At the PBE+SOC level, zirconium tantalum tungsten silicide (ZrTaW2Si8) (C222, #21) (uniaxial [100] strain of -3%) (remark: doubtful: it includes the strain energy of another functional's geometry) shows an energy relative to the unstrained cell of 13.28 meV/atom.
According to LDA, TiCo2Al (P4/mmm) (-0.8% uniaxial strain along [001]) has a lowest optical phonon at the zone centre (negative if imaginary) of 202.1 cm⁻¹.
At the PBE level, ScAlN2 (P4/mmm) shows a bulk modulus of 213 GPa.
According to rev-vdW-DF2, Sn5MgO6 (P4mm) (+2.25% biaxial strain in the (001) plane, other dimensions held) has a mean electron effective mass of 0.42 electron masses.